N3 Nb2 V1 (P3̄m1), at 6 GPa / LDA / near-Fermi-level density of states (DOS, window half-width ≈ 0.2 eV): 0.585 states/eV per atom
C1 Cl4 Pb4 (I4/mmm), on the lattice of Cd4CCl4 / revTPSS (remark: doubtful) / near-Fermi-level density of states (DOS, window half-width ≈ 0.2 eV): 0.287 states/eV per atom
Ga1 In3 Pt2 (P4̄m2), +2% uniaxial strain along [100] / r2SCAN+rVV10 / near-Fermi-level density of states (DOS, window half-width ≈ 0.2 eV): 0.386 states/eV per atom
V1 W3 (Cmmm), +1.6% biaxial strain in the (010) plane / r2SCAN+SOC / near-Fermi-level density of states (DOS, window half-width ≈ 0.2 eV): 0.464 states/eV per atom / mean magnitude of the group velocity on the Fermi surface: 5.493 10⁵ m/s / energy difference ΔE with respect to the unstrained lattice: 10.15 meV/atom / average of the two in-plane principal stresses (tension taken as positive): 6.596 GPa
As2 B3 Ga1 N2 (Cm) / r2SCAN+D3(BJ) / near-Fermi-level density of states (DOS, window half-width ≈ 0.2 eV): 0.129 states/eV per atom
Br1 O1 V1, sheet, +1% uniaxial strain along a shortest lattice vector / PBEsol / near-Fermi-level density of states (DOS, window half-width ≈ 0.2 eV): 0.798 states/eV per atom / spin polarization around the Fermi energy: 100 % / largest atomic spin magnetic moment: 1.836 μ_B
Sn (P6₃/mmc), +0.8% biaxial strain in the (11-20) plane / vdW-DF-cx / near-Fermi-level density of states (DOS, window half-width ≈ 0.2 eV): 0.043 states/eV per atom / energy difference ΔE with respect to the unstrained lattice: 1.116 meV/atom / average of the two in-plane principal stresses (tension taken as positive): 0.598 GPa
S2 Ta1, sheet, +0.75% biaxial strain in its plane / PBEsol / near-Fermi-level density of states (DOS, window half-width ≈ 0.2 eV): 0.502 states/eV per atom / energy difference ΔE with respect to the unstrained lattice: 1.183 meV/atom / average in-plane stress σ_2D (+ tensile, − compressive): 0.927 N/m
Co1 Ge2 Pd1 (Pmn2₁), +3% uniaxial strain along [100] / PW91 / near-Fermi-level density of states (DOS, window half-width ≈ 0.2 eV): 0.378 states/eV per atom / energy difference ΔE with respect to the unstrained lattice: 2.107 meV/atom / uniaxial stress (tension positive): 1.694 GPa
C1 Nb1 Si1 Sn1 (Pmm2) / r2SCAN / near-Fermi-level density of states (DOS, window half-width ≈ 0.2 eV): 0.584 states/eV per atom / mean magnitude of the group velocity on the Fermi surface: 3.398 10⁵ m/s
Cr1 O6 Re1 (P4mm) / TPSS / near-Fermi-level density of states (DOS, window half-width ≈ 0.2 eV): 0.282 states/eV per atom
Mn2 Ni5 Pt1 (P4/mmm), -3% uniaxial strain along [100] / BLYP / near-Fermi-level density of states (DOS, window half-width ≈ 0.2 eV): 0.946 states/eV per atom / spin polarization around the Fermi energy: 7.82 % / largest atomic spin magnetic moment: 3.150 μ_B